DFT results

According to DFT-r2SCAN, Cl substituting for Si at the (101) twin boundary in C54 TiSi2 (1.24 solute atoms per nm², with a the shortest axis and c the longest) (remark: the solute's site lies off the boundary plane) has a nearest-neighbor Cl-Ti distance (shortest) of 2.48 Å, a nearest-neighbor Cl-Si distance (shortest) of 2.74 Å, a Bader charge on the chlorine solute of -0.85 e and an additional expansion perpendicular to the boundary plane vs. the clean boundary of 0.08 Å. At the DFT-r2SCAN level, the bound Cl–vacancy pair, with the vacancy on the N site, in Ti₂CN (space group #141) (Cl adjacent to 6 Ti, 8 C, 4 N) shows a shortest Cl-Ti interatomic distance of 2.37 Å, a shortest Cl-C interatomic distance of 3.02 Å, a shortest Cl-N interatomic distance of 3.03 Å and an off-centre distance of chlorine from the closest ideal nitrogen site (vacated) of 0.00 Å. At the DFT-r2SCAN level, the Cl–vacancy complex in Ti (space group #194) (chlorine with 5 Ti in its first coordination shell) shows a shortest Cl-Ti interatomic distance of 2.34 Å and an off-centre distance of chlorine from the closest ideal titanium site (vacated) of 1.46 Å.